- Mg2LaNbO6 (R3, #146): optB86b-vdW (remark: doubtful: it includes the strain energy of another functional's geometry) formation energy per atom -3.1 eV atom⁻¹
- AlGeTe3 (P-31m, #162): rev-vdW-DF2 formation energy per atom -0.3 eV atom⁻¹
- Rh2O3(II)-type In2O3, +1.5% [010] uniaxial strain, lateral dimensions fixed: DFT-HSE06 calculated lowest direct bandgap 2.362 eV; vs observed: unstrained In2O3 (cubic, Ia-3): band gap 2.8 eV
- In3GaTe4 (R3m, #160): HSE06+D3(BJ) calculated VBM–CBM gap 0.7 eV
- RbAu (Fm-3m, #225), at the lattice parameters of CsAu: DFT-PBEsol (remark: without LO-TO splitting) highest Γ-point phonon frequency 53 cm^-1
- MgCd2Bi2 (P-3m1): DFT-PBEsol second-order elastic constant C33 68.22 GPa, second-order elastic constant C44 14.95 GPa, Poisson's ratio (Hill) 0.429
- MgLaYAl (F-43m, #216): LDA (VWN) calculated VBM–CBM gap 0.0 eV
- CuPtF6 (R-3, #148), under uniaxial strain of -1% in the [0001] direction: MS1 density of electronic states g(E) within roughly 0.2 eV on either side of the Fermi level 0.616 states/eV per atom, near-EF spin polarization -100 %, largest atomic spin magnetic moment 0.810 Bohr magnetons
- YLuPBiO8 (I-4m2, #119): DFT-r2SCAN volume 14 Å^3/atom
- Hf3SSe4Te (P3m1, #156), +1% [11-20] uniaxial strain, lateral dimensions fixed: r2SCAN+D3(BJ) lowest optical-branch frequency at the BZ center (negative for an imaginary mode) 16.87 cm^-1
- ThTeF2 (Pmmn, #59), under uniaxial strain of -0.8% in the [001] direction: DFT-HSE06 lowest optical-branch frequency at the BZ center (negative for an imaginary mode) 63.49 cm^-1
- Be2Br3I (Cm, #8), at the lattice parameters of Be2Cl3I: rVV10 (remark: without LO-TO splitting) highest Γ-point phonon frequency 561 cm^-1